First-principles data

SiHF3/Mo(110) was studied in detailed balance with unit sticking on optB88-vdW//rev-vdW-DF2 (remark: the same calculation in rev-vdW-DF2 missed its lab check on binding energies; some starts fell apart, so it may be short-lived), where its log10 of the rate constant for desorption in s⁻¹ at 200 °C equals 12.5, its log10 of the rate constant for desorption in s⁻¹ at 300 °C equals 12.9 and its log10 of the rate constant for desorption in s⁻¹ at 400 °C equals 13.1.